Calculated properties

| crystal | case | theory | remark | E_seg at the most favorable segregation site, relative to a substitutional site in bulk Ir (negative if bound) [eV] |
|---|---|---|---|---|
| Mg segregated at the Σ9 (114)[11̄0] symmetric tilt grain boundary in fcc Ir | one solute atom per 1.25 nm² | r2SCAN meta-GGA | this method missed its lab check | -0.73 |